α-cristobalite SiO2(101) with 4.9 single silanols per nm², etch step (*O)3TiF + HF(g) + H2O(g) → (*O)2TiF2···*OH + H2O(g) (HF adding across the Ti-O back bond, with H2O as the proton's relay; Ti in place of the reacting Si atom), 1.63 nm² cell
functional: RPBE//r2SCAN+rVV10
remark: not checked against measurements; a better way to the gas may need less
desorption energy of the gas-phase product: 0.41 eV